Crystal  System  Method  Remark  Result
bare Ru(0001)  RuO4 adsorbed on a full inhibitor layer of benzotriazole (bound by benzotriazole → C6H5N3*; 1.9 per nm²), 1.57 nm² cell  r²SCAN+rVV10  not checked against measurements  energy of molecular adsorption, with negative values meaning bound -3.82 eV
neutral complex [Ta(H2PO4)2(OH)3(H2O)] in water  octahedral, singlet, ligand bound by 2 phosphoryl O, protonated at phosphoryl O ×4; ligand, in any protonation state: phosphate  B3LYP-D4/C-PCM with no outer waters  -  shortest bond length from Ta to the ligand's phosphoryl O 2.033 Å; longest bond length from Ta to the ligand's phosphoryl O 2.055 Å; shortest bond distance r(Ta–OH) 1.894 Å; longest Ta–OH bond length 1.918 Å; distance between tantalum and the coordinated water oxygen 2.309 Å